Simulation summary

orthorhombic BeMgO₂ [Pna2₁] by HSE06 hybrid DFT => calculated smallest valence-to-conduction band separation at the same k-point 6.58 eV, ρ 3.01 g/cc, E_compound − E_competing phases 93 meV/atom
monoclinic AgHfRbTe₃ [P2₁/m] by DFT (PBE) => calculated smallest valence-to-conduction band separation at the same k-point 0.36 eV
orthorhombic TlTcO4 [Pnma] by r2SCAN meta-GGA => calculated smallest valence-to-conduction band separation at the same k-point 2.95 eV
hexagonal BrHeLi [P6₃mc] by HSE06 hybrid DFT => calculated smallest valence-to-conduction band separation at the same k-point 7.48 eV
rhombohedral Sr₂NH (strontium nitride hydride) [R3̄m] by HSE06 hybrid DFT => calculated smallest valence-to-conduction band separation at the same k-point 2.72 eV
monoclinic B₂O₆SiSr [Cc] by DFT (PBE) => calculated smallest valence-to-conduction band separation at the same k-point 5.11 eV
Bi4Te3Se3 [R-3m] by HSE06 hybrid DFT => calculated smallest valence-to-conduction band separation at the same k-point 1.07 eV
orthorhombic CoH₇Mn₂ [Imm2] by r2SCAN meta-GGA => calculated smallest valence-to-conduction band separation at the same k-point 1.65 eV